First-principles data

[PBE+D3(BJ)] TiPSe₃ (#148): magnetic moment = 0.2 μB per atom
[DFT (PBE)] NaZn4Bi2 (R-3m), on the lattice of NaAg4Bi2: density of states within about 0.2 eV of the Fermi level = 0.326 states/eV per atom